DFT results

Crystal & Space group & Case & Functional & Remark & Result & measured \\
\hline
Pd2PtGe2 & Cmc21 & (100) surface, 3.8 Å film & HSEsol & - & mean density of states in a window of roughly ±0.2 eV centred on EF 0.464 states/eV per atom & - \\
In4Rh(001) surface & P4/mmm & 12.0 Å film & DFT-PBEsol & - & surface energy σ 0.64 J/m^2 & - \\
SnHf2 & I4/mcm & As dopant on a Sn site (AsSn), 1 in 8 & DFT-PBEsol & - & substitution energy -1.34 eV & - \\
LaAs5 & P21/m & P dopant on an As site (PAs) (5-fold site), 1 in 30 & DFT-PBEsol & - & mean density of states in a window of roughly ±0.4 eV centred on EF 0.215 states/eV per atom & - \\
NbIr4Al5 & P4/mmm & (110) surface, 4.2 Å film & optB88-vdW & - & mean density of states in a window of roughly ±0.2 eV centred on EF 0.576 states/eV per atom & - \\
NiPtTi2Ge2 & P-4m2 & As dopant on a Ge site (AsGe), 1 in 8 & BEEF-vdW & doubtful: it includes the strain energy of another functional's geometry & substitution energy 0.20 eV & - \\
Ta2W2S7Te & P3m1 & Bi substituting for S (site 5 of 7), 1 in 21 & r2SCAN+D3(BJ) & - & substitution energy 2.48 eV & - \\
V4Co4SiGe3 & P-43m & - & WC & - & calculated bandgap 0.62 eV & - \\
SnZnO3(010) surface & Pnc2 & 3.9 Å film & DFT-HSE06 & - & E_vac − E_CBM 4.80 eV & - \\
NbCsCl6 & R-3m & Hf dopant on a Nb site (HfNb), 1 in 4 & DFT-r2SCAN & - & net spin magnetization integrated over the cell 1 μB; highest spin magnetic moment among all atomic sites 0.110 μB & - \\
RuSe2 & C2/m & ultrathin sheet, 2 layers & HSE06+D3(BJ) & - & calculated bandgap 0.96 eV & bulk RuSe2 (Pa-3): band gap = 0.9 eV \\
CoTeI & C2/m & - & DFT (LDA) & - & formation energy from the elements -0.26 eV per atom & - \\